rev-vdW-DF2//r2SCAN+rVV10 run on amorphous SiO2 with a surface OH concentration of 4.1 × 10¹⁴ cm⁻², etch step (*O)2SiF2 + CH2F2(g) → (*O)SiF3 + *OCH2F (CH2F2 breaking the Si-O back bond; once the site has reacted with 1 HF), central Si with r(Si–F) = 1.57, 1.58 Å and r(Si–O) = 1.60, 1.61 Å before reaction, scissile bond 1.61 Å, A_cell = 1.45 nm² (remark: r2SCAN+rVV10 missed its lab check on barriers; one patch of a glass that a learned potential made; one site of one small amorphous model; the surface is metastable, as it has a lower form) finished: E_a (from the adsorbed state) = 2.24 eV, ΔE‡ measured from the separated reactants = 1.79 eV, E_a (reverse) = 2.20 eV